DFT results

barium platinum phosphide BaPt₃P₃ (#223)
functional: r²SCAN
barium electric field gradient (Vzz): 0.00 ×10²¹ V/m²
phosphorus electric field gradient (Vzz): 1.54 ×10²¹ V/m²
EFG asymmetry parameter η at the P site: 0.00

magnesium manganese nitride Mg₃MnN₄ (#31)
functional: r²SCAN
manganese electric field gradient (Vzz): -1.76 ×10²¹ V/m²
EFG asymmetry parameter η at the Mn site: 0.39
magnitude of the Mn quadrupole coupling constant: 14.1 MHz
position of the highest-frequency peak in the manganese NQR spectrum: 4.10 MHz

barium silver gold oxide Ba₄AgAuO (#63)
functional: r²SCAN
silver electric field gradient (Vzz): -4.41 ×10²¹ V/m²
EFG asymmetry parameter η at the Ag site: 0.53
oxygen electric field gradient (Vzz): 2.43 ×10²¹ V/m²
EFG asymmetry parameter η at the O site: 0.08
magnitude of the O quadrupole coupling constant: 1.50 MHz
position of the highest-frequency peak in the oxygen NQR spectrum: 0.450 MHz

BiRh3O6 (Cmmm)
functional: r²SCAN
bismuth electric field gradient (Vzz): -13.5 ×10²¹ V/m²
EFG asymmetry parameter η at the Bi site: 0.84
magnitude of the Bi quadrupole coupling constant: 138 MHz
position of the highest-frequency peak in the bismuth NQR spectrum: 21.6 MHz